Computed values

With r2SCAN on r2SCAN+rVV10 geometries, we obtain for a C atom (bonded to 3 H and Si; C-Si 1.86 Å; one of 2 alike) of intact adsorbed SiMe3(NMe2) on dried a-SiO2 slab with a free OH coverage of 1.4 nm⁻² and strained Si exposed at the surface (surface concentration Γ = 0.69 nm⁻²) (remark: one small patch, and a learned potential made the glass; the surface is metastable, as it has a lower form) a C Bader charge (ground state) of -0.75 e, a final-state partial charge on C from Bader analysis, including the charge of the core hole of -1.39 e, a ΔN_Bader of the adsorbate (core-hole state minus ground state, overestimates charge transfer) of 0.07 and a range of initial-state C 1s core-level shifts among like atoms (max − min) of 0.13 eV.
With r2SCAN on r2SCAN+rVV10 geometries, we obtain for a C atom (bonded to 3 H and C; C-C 1.53 Å) of intact adsorbed AlEt3 on bare Ru(0001) surface (surface concentration Γ = 0.99 nm⁻²) (remark: partly dissociated, with a bond stretched by over 18%) a C Bader charge (ground state) of 0.03 e, a final-state partial charge on C from Bader analysis, including the charge of the core hole of -1.08 e and a ΔN_Bader of the adsorbate (core-hole state minus ground state, overestimates charge transfer) of 0.49.